Calculations on an O atom (bonded to 1 In, 1 Ga and 1 Zn; 2.89 Å from the defect) at interstitial H (charge -1; as H on metal; nearest metals Zn at 1.7 Å, In at 1.9 Å, Ga at 3.1 Å, Ga at 3.4 Å and Zn at 3.4 Å) in low-density amorphous structure of InGaZnO4 at 5.53 grams per cubic centimetre with r2SCAN meta-GGA (remark: such values missed their lab check; a learned potential made the glass; usually not the lowest form at this charge) yield an oxygen-17 quadrupolar coupling C_Q of 5.11 MHz and an EFG tensor asymmetry of 0.53. Calculations on an O atom (bonded to 2 Ga and 1 Zn; 3.34 Å from the defect) at interstitial H (charge +1; as a hydroxyl; nearest metals Ga at 2.5 Å, Zn at 2.5 Å, In at 3.0 Å, Ga at 3.4 Å and In at 3.4 Å) in amorphous In-Ga-Zn oxide (In:Ga:Zn = 1:4:1) with HSE06 on r2SCAN geometries (remark: such values missed their lab check; a learned potential made the glass; the sign means little, as η is near 1) yield an oxygen-17 quadrupolar coupling C_Q of -4.57 MHz.